Computed values

At the one-shot HSE06 on r2SCAN+rVV10 orbitals and geometries level, a freestanding (001) film of orthorhombic TiO2 (brookite, space group Pbca) with a thickness of 6 cation layers (indices based on a 9.2 × 5.4 × 5.1 Å unit cell, F substituted for 2 O per 50 Å² on each face, 2 F per O removed) (remark: not checked against measurements; these methods wrongly put other TiO2 phases below rutile) shows an energy relative to the bulk rutile (P42/mnm) phase and free HF and H2O at 0 K of -76.8 meV per cation and an energy of the parent bulk crystal relative to bulk rutile (P42/mnm) of -42.7 meV per cation.